Crystal  System  Method  Remark  Activation energy with respect to the adsorbed reactant [eV]  Saddle-point energy relative to the separated reactants [eV]  Energy barrier of the reverse step [eV]  Overall barrier height, largest energy difference between any state and a later, higher one [eV]
adsorbate-free Si(001)-(2×1) strained biaxially by −3.0% in the surface plane  reaction SiH2Cl2(g) → SiHCl2* + H* (dissociative adsorption) at the two atoms of one dimer (bare Si and bare Si), lateral cell area of 2.22 nm²  r2SCAN+rVV10  this method missed its lab check on barriers  0.25  -0.21  2.12  0.25